Simulation summary

formula	case	theory	remark	result
non-crystalline In-Ga oxide of metal composition In:Ga = 1:5	O atom (bonded to 1 In and 2 Ga; 3.18 Å from the defect) at an O vacancy (charge +2; the missing O was bonded to 2 In and 2 Ga; nearest metals Ga at 1.7 Å, Ga at 2.2 Å, In at 2.5 Å, In at 2.9 Å and Ga at 3.1 Å)	r2SCAN meta-GGA	such values missed their lab check; a learned potential made the glass; includes a lasting rearrangement of the glass	C_Q(¹⁷O) 6.34 MHz; electric field gradient asymmetry parameter 0.10
amorphous oxide with a metal composition of In:Ga:Zn = 1:4:1	O atom (bonded to 3 Ga and 1 Zn; to 3 Ga without the defect; 3.04 Å from the defect) at interstitial H (charge -1; as H on metal; nearest metals Ga at 1.5 Å, Ga at 2.6 Å, Ga at 2.6 Å, In at 2.9 Å and Zn at 3.2 Å)	r2SCAN meta-GGA	such values missed their lab check; a learned potential made the glass; usually not the lowest form at this charge; includes a lasting rearrangement of the glass	C_Q(¹⁷O) 4.47 MHz; electric field gradient asymmetry parameter 0.33
non-crystalline In-Zn oxide of metal composition In:Zn = 1:5	O atom (bonded to 4 Zn; 2.65 Å from the defect) at an O vacancy with one H 3.5 Å away (charge -1; as H on metal; the missing O was bonded to 1 In and 3 Zn; the metals nearest to the vacant site are In at 1.6 Å, Zn at 1.9 Å, Zn at 2.6 Å, Zn at 2.6 Å and Zn at 3.0 Å)	r2SCAN meta-GGA	such values missed their lab check; a learned potential made the glass; metals trap two of the electrons, and in HSE06 such forms are almost never as stable as charge +1; includes a lasting rearrangement of the glass	C_Q(¹⁷O) 2.63 MHz; electric field gradient asymmetry parameter 0.36
non-crystalline In-Zn oxide of metal composition In:Zn = 2:1	O atom (bonded to 2 In and 2 Zn; 3.68 Å from the defect) at an O vacancy (charge +2; the missing O was bonded to 3 In and 1 Zn; nearest metals Zn at 2.0 Å, In at 2.4 Å, In at 2.5 Å, In at 2.6 Å and In at 3.3 Å)	HSE06 on r2SCAN geometries	such values missed their lab check; a learned potential made the glass	C_Q(¹⁷O) -1.25 MHz